Relaxed structures from a DFT study of Bi on Si's site next to a vacancy of Si in Si (Fd-3m)

They can include metastable forms, forms that only their symmetry keeps from distorting, and reference structures, such as a clean host or a free molecule. Many lattices were held, and may come from another functional. Learned potentials proposed many of the starting structures, and made any amorphous part.

A supercell with the defect (1 Bi and 214 Si atoms, net moment 1 μB), relaxed in HSE06:
215
Lattice="16.3327 0 0 0 0 16.3327 0 -16.3327 0" pbc="T T T"
Si 0.68 -15.651 0.68
Si 6.125 -15.652 0.683
Si 11.565 -15.651 0.674
Si 3.402 -12.928 0.684
Si 8.847 -12.93 0.681
Si 14.291 -12.928 0.678
Si 0.68 -10.209 0.68
Si 6.125 -10.208 0.682
Si 11.57 -10.208 0.68
Si 3.403 -7.493 0.676
Si 8.847 -7.486 0.681
Si 14.291 -7.487 0.68
Si 0.68 -4.766 0.68
Si 6.125 -4.765 0.68
Si 11.57 -4.765 0.68
Si 3.403 -2.042 0.68
Si 8.847 -2.042 0.68
Si 14.29 -2.043 0.68
Si 4.763 -14.291 2.044
Si 10.207 -14.291 2.041
Si 15.65 -14.289 2.039
Si 2.039 -11.569 2.044
Si 7.486 -11.569 2.042
Si 12.929 -11.569 2.042
Si 4.763 -8.85 2.043
Si 10.208 -8.847 2.042
Si 15.651 -8.847 2.043
Si 2.04 -6.136 2.032
Si 7.484 -6.127 2.043
Si 12.932 -6.125 2.042
Si 4.764 -3.404 2.04
Si 10.206 -3.405 2.039
Si 15.653 -3.402 2.041
Si 2.041 -0.682 2.04
Si 7.486 -0.682 2.041
Si 12.919 -0.681 2.03
Si 3.401 -15.655 3.402
Si 8.844 -15.652 3.402
Si 14.274 -15.648 3.383
Si 0.679 -12.933 3.406
Si 6.124 -12.929 3.404
Si 11.566 -12.929 3.402
Si 3.4 -10.209 3.406
Si 8.846 -10.208 3.403
Si 14.291 -10.208 3.403
Si 0.68 -7.484 3.406
Si 6.124 -7.489 3.404
Si 11.571 -7.485 3.403
Si 3.403 -4.78 3.385
Si 8.848 -4.765 3.402
Si 14.292 -4.761 3.404
Si 0.68 -2.041 3.403
Si 6.125 -2.044 3.402
Si 11.562 -2.04 3.397
Si 2.048 -3.42 4.743
Si 15.629 -0.673 4.738
Si 2.043 -14.298 4.767
Si 7.484 -14.291 4.764
Si 12.927 -14.29 4.762
Si 4.761 -11.572 4.766
Si 10.206 -11.568 4.764
Si 15.652 -11.569 4.766
Si 2.041 -8.845 4.766
Si 7.484 -8.85 4.765
Si 12.932 -8.844 4.766
Si 4.764 -6.126 4.764
Si 10.208 -6.126 4.765
Si 15.654 -6.115 4.771
Si 7.487 -3.404 4.763
Si 12.921 -3.403 4.756
Si 4.767 -0.677 4.76
Si 10.205 -0.68 4.762
Si 6.125 -15.654 6.127
Si 0.622 -15.625 6.087
Si 11.564 -15.649 6.122
Si 3.399 -12.934 6.129
Si 8.844 -12.928 6.126
Si 14.277 -12.918 6.125
Si 0.68 -10.207 6.126
Si 6.122 -10.209 6.127
Si 11.566 -10.204 6.125
Si 3.4 -7.481 6.128
Si 8.851 -7.492 6.125
Si 14.293 -7.479 6.128
Si 6.141 -4.78 6.124
Si 11.57 -4.762 6.126
Si 0.683 -4.74 6.138
Si 3.45 -2.102 6.077
Si 8.847 -2.042 6.125
Si 14.281 -2.033 6.113
Si 4.76 -14.298 7.485
Si 10.206 -14.289 7.484
Si 15.637 -14.28 7.48
Si 2.04 -11.57 7.488
Si 7.483 -11.569 7.488
Si 12.923 -11.561 7.487
Si 4.761 -8.845 7.487
Si 10.209 -8.848 7.487
Si 15.654 -8.844 7.487
Si 2.039 -6.114 7.488
Si 7.495 -6.135 7.488
Si 12.932 -6.119 7.488
Si 4.785 -3.42 7.48
Si 10.207 -3.403 7.486
Si 15.623 -3.385 7.472
Si 7.487 -0.682 7.487
Si 12.922 -0.68 7.479
Bi 1.68 -1.069 7.846
Si 8.847 -15.651 8.848
Si 14.306 -15.675 8.835
Si 0.682 -12.936 8.846
Si 6.121 -12.933 8.848
Si 11.572 -12.934 8.845
Si 3.401 -10.207 8.847
Si 8.847 -10.209 8.847
Si 14.292 -10.207 8.848
Si 0.681 -7.48 8.847
Si 6.122 -7.484 8.847
Si 11.57 -7.485 8.847
Si 8.848 -4.766 8.848
Si 3.39 -4.74 8.845
Si 14.298 -4.748 8.847
Si 6.125 -2.041 8.848
Si 11.568 -2.042 8.846
Si 3.44 -15.626 8.905
Si 2.048 -14.279 10.224
Si 7.488 -14.289 10.209
Si 12.939 -14.303 10.204
Si 4.762 -11.569 10.208
Si 10.212 -11.569 10.209
Si 15.655 -11.571 10.205
Si 2.04 -8.845 10.207
Si 7.485 -8.847 10.209
Si 12.933 -8.843 10.207
Si 4.757 -6.115 10.206
Si 10.208 -6.127 10.208
Si 15.655 -6.114 10.205
Si 2.056 -3.386 10.237
Si 7.487 -3.402 10.207
Si 12.924 -3.405 10.208
Si 4.788 -0.673 10.231
Si 10.207 -0.682 10.207
Si 15.633 -0.701 10.226
Si 0.692 -15.676 11.554
Si 11.572 -15.656 11.567
Si 6.144 -15.648 11.586
Si 3.403 -12.918 11.583
Si 8.85 -12.928 11.569
Si 14.297 -12.938 11.563
Si 0.68 -10.207 11.568
Si 6.123 -10.208 11.569
Si 11.574 -10.207 11.567
Si 3.399 -7.479 11.566
Si 8.847 -7.487 11.569
Si 14.294 -7.479 11.566
Si 6.124 -4.761 11.568
Si 11.567 -4.767 11.57
Si 0.681 -4.747 11.562
Si 14.286 -2.054 11.574
Si 3.415 -2.034 11.58
Si 8.848 -2.043 11.57
Si 4.765 -14.289 12.933
Si 10.211 -14.291 12.929
Si 15.656 -14.303 12.921
Si 2.04 -11.561 12.937
Si 7.485 -11.569 12.931
Si 12.935 -11.573 12.925
Si 4.761 -8.844 12.928
Si 10.21 -8.848 12.929
Si 15.653 -8.843 12.927
Si 2.04 -6.119 12.928
Si 7.486 -6.125 12.928
Si 12.93 -6.125 12.929
Si 4.772 -3.403 12.939
Si 10.208 -3.404 12.93
Si 15.652 -3.405 12.936
Si 2.049 -0.68 12.937
Si 7.497 -0.682 12.941
Si 12.926 -0.682 12.934
Si 8.853 -15.651 14.295
Si 14.293 -15.656 14.288
Si 3.406 -15.649 14.296
Si 0.682 -12.934 14.288
Si 6.126 -12.929 14.294
Si 11.572 -12.93 14.288
Si 3.402 -10.204 14.294
Si 8.848 -10.208 14.291
Si 14.293 -10.207 14.286
Si 0.68 -7.485 14.29
Si 6.124 -7.485 14.29
Si 11.57 -7.487 14.29
Si 3.402 -4.763 14.291
Si 8.847 -4.764 14.29
Si 14.29 -4.767 14.293
Si 0.682 -2.042 14.293
Si 6.131 -2.04 14.298
Si 11.566 -2.044 14.294
Si 12.931 -14.291 15.65
Si 15.651 -11.569 15.648
Si 2.043 -14.289 15.654
Si 7.486 -14.291 15.654
Si 4.763 -11.568 15.654
Si 10.209 -11.57 15.652
Si 2.04 -8.848 15.652
Si 7.486 -8.847 15.652
Si 12.931 -8.849 15.65
Si 4.763 -6.126 15.652
Si 10.209 -6.126 15.651
Si 15.652 -6.127 15.652
Si 2.042 -3.404 15.653
Si 7.489 -3.405 15.655
Si 12.93 -3.404 15.652
Si 4.765 -0.68 15.655
Si 10.207 -0.681 15.653
Si 15.653 -0.681 15.653

A supercell with the defect (1 Bi and 214 Si atoms, net moment 3 μB), relaxed in HSE06:
215
Lattice="16.3327 0 0 0 0 16.3327 0 -16.3327 0" pbc="T T T"
Si 0.678 -15.654 0.682
Si 6.12 -15.656 0.69
Si 11.56 -15.651 0.677
Si 3.399 -12.935 0.69
Si 8.844 -12.931 0.684
Si 14.288 -12.928 0.68
Si 0.681 -10.212 0.685
Si 6.124 -10.211 0.684
Si 11.568 -10.208 0.68
Si 3.404 -7.495 0.678
Si 8.847 -7.487 0.68
Si 14.292 -7.483 0.675
Si 0.679 -4.765 0.678
Si 6.127 -4.766 0.68
Si 11.572 -4.763 0.675
Si 3.402 -2.044 0.682
Si 8.843 -2.041 0.685
Si 14.29 -2.043 0.678
Si 10.2 -14.294 2.045
Si 15.648 -14.291 2.039
Si 7.482 -11.573 2.045
Si 12.926 -11.57 2.043
Si 4.761 -8.854 2.045
Si 10.207 -8.848 2.042
Si 15.649 -8.849 2.036
Si 2.039 -6.137 2.03
Si 7.485 -6.129 2.042
Si 12.931 -6.124 2.038
Si 4.764 -3.406 2.039
Si 10.206 -3.406 2.036
Si 15.651 -3.403 2.039
Si 2.037 -0.685 2.042
Si 12.918 -0.683 2.03
Si 4.756 -14.299 2.054
Si 2.035 -11.579 2.052
Si 7.476 -0.687 2.052
Si 3.391 -15.664 3.416
Si 8.838 -15.656 3.408
Si 14.27 -15.649 3.383
Si 0.675 -12.947 3.419
Si 6.12 -12.936 3.408
Si 11.561 -12.931 3.403
Si 3.399 -10.217 3.408
Si 8.844 -10.211 3.404
Si 14.288 -10.207 3.401
Si 0.681 -7.495 3.397
Si 6.124 -7.494 3.403
Si 11.569 -7.486 3.401
Si 3.407 -4.785 3.383
Si 8.848 -4.766 3.401
Si 14.291 -4.764 3.402
Si 0.677 -2.045 3.404
Si 6.108 -2.048 3.419
Si 11.56 -2.041 3.397
Si 2.044 -3.433 4.737
Si 15.622 -0.678 4.738
Si 2.031 -14.319 4.791
Si 7.473 -14.299 4.771
Si 12.924 -14.289 4.762
Si 4.756 -11.582 4.771
Si 10.2 -11.572 4.766
Si 15.648 -11.567 4.763
Si 2.041 -8.851 4.763
Si 7.483 -8.854 4.766
Si 12.927 -8.847 4.764
Si 4.765 -6.131 4.762
Si 10.208 -6.128 4.764
Si 15.649 -6.135 4.755
Si 7.488 -3.406 4.763
Si 12.92 -3.405 4.755
Si 4.736 -0.691 4.792
Si 10.204 -0.681 4.764
Si 6.111 -15.664 6.136
Si 11.565 -15.652 6.124
Si 0.598 -15.646 6.119
Si 3.391 -12.943 6.136
Si 8.838 -12.935 6.128
Si 14.27 -12.911 6.121
Si 0.678 -10.209 6.126
Si 6.12 -10.217 6.128
Si 11.56 -10.205 6.124
Si 3.403 -7.49 6.124
Si 8.85 -7.495 6.124
Si 14.29 -7.486 6.125
Si 0.685 -4.775 6.111
Si 6.144 -4.784 6.121
Si 11.569 -4.764 6.125
Si 3.407 -2.123 6.119
Si 8.845 -2.044 6.126
Si 14.28 -2.037 6.111
Si 15.656 -3.399 7.431
Si 4.736 -14.319 7.497
Si 10.204 -14.291 7.486
Si 15.622 -14.265 7.483
Si 2.037 -11.57 7.49
Si 7.476 -11.579 7.492
Si 12.918 -11.557 7.488
Si 4.763 -8.851 7.487
Si 10.208 -8.847 7.489
Si 15.652 -8.846 7.486
Si 2.044 -6.126 7.483
Si 7.497 -6.137 7.488
Si 12.943 -6.112 7.485
Si 4.789 -3.433 7.483
Si 10.209 -3.403 7.486
Si 7.485 -0.685 7.49
Si 12.929 -0.678 7.483
Bi 1.593 -1.127 7.933
Si 8.845 -15.654 8.849
Si 14.28 -15.639 8.842
Si 0.677 -12.932 8.85
Si 11.56 -12.924 8.847
Si 3.401 -10.209 8.849
Si 8.843 -10.212 8.846
Si 14.289 -10.206 8.848
Si 0.682 -7.485 8.845
Si 6.131 -7.495 8.847
Si 11.575 -7.48 8.844
Si 3.417 -4.775 8.842
Si 8.849 -4.765 8.848
Si 14.319 -4.737 8.837
Si 6.123 -2.045 8.85
Si 11.57 -2.04 8.845
Si 3.407 -15.647 8.929
Si 6.108 -12.947 8.853
Si 2.044 -14.265 10.239
Si 7.488 -14.291 10.211
Si 12.92 -14.282 10.21
Si 4.764 -11.567 10.211
Si 10.206 -11.563 10.211
Si 15.651 -11.567 10.209
Si 2.042 -8.846 10.208
Si 7.491 -8.848 10.211
Si 12.934 -8.839 10.207
Si 4.772 -6.135 10.211
Si 10.216 -6.121 10.207
Si 15.662 -6.112 10.199
Si 2.096 -3.399 10.204
Si 7.488 -3.403 10.209
Si 12.943 -3.394 10.199
Si 4.789 -0.678 10.238
Si 10.209 -0.681 10.208
Si 15.657 -0.626 10.204
Si 0.691 -4.737 11.542
Si 14.319 -2.032 11.542
Si 11.569 -15.653 11.569
Si 0.685 -15.638 11.58
Si 6.144 -15.648 11.589
Si 3.407 -12.911 11.59
Si 8.848 -12.928 11.572
Si 14.291 -12.929 11.569
Si 0.68 -10.206 11.571
Si 6.127 -10.207 11.572
Si 11.572 -10.203 11.568
Si 3.402 -7.486 11.57
Si 8.852 -7.483 11.568
Si 14.297 -7.475 11.563
Si 6.125 -4.764 11.569
Si 11.58 -4.758 11.563
Si 3.417 -2.038 11.581
Si 8.849 -2.043 11.57
Si 4.765 -14.289 12.936
Si 10.208 -14.291 12.933
Si 15.65 -14.282 12.94
Si 2.039 -11.557 12.943
Si 7.485 -11.57 12.934
Si 12.931 -11.565 12.929
Si 4.763 -8.847 12.933
Si 10.21 -8.845 12.93
Si 15.653 -8.839 12.926
Si 2.042 -6.112 12.917
Si 7.489 -6.124 12.929
Si 12.934 -6.121 12.926
Si 4.773 -3.406 12.94
Si 10.216 -3.402 12.926
Si 15.662 -3.394 12.917
Si 2.044 -0.678 12.931
Si 7.497 -0.683 12.942
Si 12.943 -0.68 12.917
Si 3.403 -15.652 14.295
Si 8.85 -15.651 14.3
Si 14.29 -15.653 14.291
Si 0.681 -12.924 14.3
Si 6.124 -12.931 14.299
Si 11.569 -12.928 14.291
Si 3.404 -10.205 14.3
Si 8.847 -10.208 14.292
Si 14.292 -10.203 14.289
Si 0.684 -7.48 14.285
Si 6.127 -7.486 14.291
Si 11.572 -7.483 14.289
Si 3.402 -4.764 14.291
Si 8.852 -4.763 14.288
Si 14.297 -4.758 14.28
Si 0.683 -2.04 14.29
Si 6.131 -2.041 14.3
Si 11.575 -2.038 14.285
Si 15.653 -6.121 15.645
Si 12.934 -3.402 15.644
Si 2.041 -14.291 15.656
Si 7.483 -14.294 15.66
Si 12.927 -14.291 15.652
Si 4.761 -11.572 15.66
Si 10.207 -11.57 15.653
Si 15.649 -11.564 15.654
Si 2.039 -8.847 15.652
Si 7.486 -8.848 15.653
Si 12.93 -8.845 15.65
Si 4.763 -6.128 15.652
Si 10.21 -6.125 15.65
Si 2.042 -3.403 15.651
Si 7.491 -3.406 15.654
Si 4.763 -0.681 15.656
Si 10.208 -0.684 15.652
Si 15.652 -0.681 15.651
